Computed values

Q: What does r2SCAN give for Ag2GaAl6 in Immm?
A: The 450 nm reflectance is 83 %, the 550 nm reflectance is 81 %, the 633 nm reflectance is 81 % and the 650 nm reflectance is 81 %.

Task: estimate the r2SCAN result for Ir6Mg5W in Immm.
Answer: 450 nm reflectance 53 %, 550 nm reflectance 54 %, 633 nm reflectance 53 % and 650 nm reflectance 53 %

Task: estimate the r2SCAN result for BaMgPdGa2 in Imm2.
Answer: 450 nm reflectance 54 %, 550 nm reflectance 64 %, 633 nm reflectance 62 % and 650 nm reflectance 60 %

Task: estimate the r2SCAN result for InNiTiZn in F-43m.
Answer: 450 nm reflectance 49 %, 550 nm reflectance 45 %, 633 nm reflectance 42 % and 650 nm reflectance 43 %

Task: estimate the r2SCAN result for FeLa6Sn2 in Fm-3m.
Answer: 450 nm reflectance 53 %, 550 nm reflectance 51 %, 633 nm reflectance 48 % and 650 nm reflectance 49 %

Task: estimate the r2SCAN result for Mg3Pd3Zn2 in Immm.
Answer: 450 nm reflectance 57 %, 550 nm reflectance 69 %, 633 nm reflectance 77 % and 650 nm reflectance 78 %

Task: estimate the r2SCAN result for CoRu3Si4Sr2 in P-4m2.
Answer: 450 nm reflectance 40 %, 550 nm reflectance 42 %, 633 nm reflectance 39 % and 650 nm reflectance 40 %

Q: What does r2SCAN give for Cu2Ga7Y3 in R-3m?
A: The 450 nm reflectance is 62 %, the 550 nm reflectance is 60 %, the 633 nm reflectance is 61 % and the 650 nm reflectance is 61 %.